Simulation summary

## Al/Co-terminated CoAl(110) with adsorbed O<sub>2</sub>
rev-vdW-DF2 results
remark: this method missed its lab check; some starts fell apart, so it may be short-lived
adsorption energy E<sub>ads</sub> (negative = bound): -2.24 eV
formation energy relative to H<sub>2</sub>O(g) and H<sub>2</sub>(g): 2.62 eV

## amorphous Ga-Zn oxide (Ga:Zn = 1:5), Zn atom (neighbours O at 1.94, 1.96 and 1.99 Å; H at 1.75 Å; nearest metal Zn at 2.77 Å; 1.75 Å from the defect) at interstitial H (charge 0; as H on metal; nearest metals Zn at 1.7 Å, Zn at 1.7 Å, Zn at 2.4 Å, Ga at 3.0 Å and Ga at 3.3 Å)
HSE06 on r²SCAN geometries results
remark: a learned potential made the glass; the isotropic part lacks core polarization; this form is never the stable one in HSE06
isotropic ⁶⁷Zn hyperfine coupling constant: -19.3 MHz
smallest-magnitude principal value of the ⁶⁷Zn hyperfine tensor: -2.7 MHz
principal ⁶⁷Zn hyperfine coupling constant of intermediate magnitude: -24.0 MHz
largest-magnitude principal value of the ⁶⁷Zn hyperfine tensor: -31.2 MHz

## gas-phase reaction Si(CH3)3(NHSi(CH3)3) + Si(OH)(OSiH3)3 → Si(OH)(CH3)3 + Si(CH3)3(NHSi(OSiH3)3), second reactant: a molecular model of a lone silanol; surface modeled: silica
transition-state theory with Eckart tunneling on ωB97M-V//ωB97X-D3(BJ) results
remark: not checked against measurements
log10 rate constant (cm3 molecule-1 s-1, 100 °C, high-P limit): -32.7
log10 rate constant (cm3 molecule-1 s-1, 200 °C, high-P limit): -30.0
log10 rate constant (cm3 molecule-1 s-1, 300 °C, high-P limit): -28.1
log10 rate constant (cm3 molecule-1 s-1, 400 °C, high-P limit): -26.8

## initially bare InP(110), after adsorbing 6.1 HF per nm², 1.47 nm² cell
r²SCAN+rVV10 results
mean Bader charge (added F bonded to 1 H and 1 In): -0.77 e
mean F-In bond length (added F bonded to 1 H and 1 In): 2.192 Å
mean F-H bond length (added F bonded to 1 H and 1 In): 1.132 Å

## gaseous Mo(N(CH3)2)3(OSiH3)
PW6B95-D3(BJ)//ωB97X-D3(BJ) results
E(triplet) − E(singlet): 28.5 kJ/mol

## anatase TiO2 with 1 Y for Ti and 1 Cl for O in 8 formula units, lowest arrangement found, stress-free, space group P1, the ideal anatase cell's axes a ≤ b, single domain at 0 K and fixed strain
DFT (LDA) results
remark: the same calculation in r2SCAN+rVV10 missed its lab check; functionals disagree over twofold along one direction; functionals give different space groups; the cell is polar, so this may be a frozen ferroelectric's response
smallest eigenvalue of the static dielectric tensor: 24.6
second-largest principal static dielectric constant: 61.6
static dielectric constant κ along the highest-permittivity principal axis: 81.2

## gas-phase dissociative electron attachment e⁻ + AlCl(OSiMe3) → Al(OSiMe3) + Cl⁻
ωB97M-V//ωB97X-D3(BJ) results
remark: not checked against measurements
thermochemical threshold E<sub>th</sub>(0 K): -0.75 eV

## gas-phase reaction NCl → N + Cl
a collision-limit estimate on PBE0-D3(BJ) results
remark: not checked against measurements
log10 of an upper bound on the high-pressure rate constant in s⁻¹ at 200 °C: -17.3
log10 of an upper bound on the high-pressure rate constant in s⁻¹ at 300 °C: -11.7
log10 of an upper bound on the high-pressure rate constant in s⁻¹ at 400 °C: -7.7